Within DFT (r2SCAN), barium chloride (BaCl2) (P6_3/mmc, hexagonal) is found to have an electronic contribution to the dielectric constant from r2SCAN of 3.34.
BeCN2 (I-42d, tetragonal) was studied in DFT (r2SCAN), where its electronic contribution to the dielectric constant from r2SCAN equals 3.53.
Within DFT (r2SCAN), lanthanum magnesium indium telluride (LaMgInTe4) (I-4, tetragonal) is found to have an electronic contribution to the dielectric constant from r2SCAN of 9.14.
Within DFT (r2SCAN), ordered CsCuTe3.5Se0.5 (P2_1, monoclinic) is found to have an electronic contribution to the dielectric constant from r2SCAN of 10.97.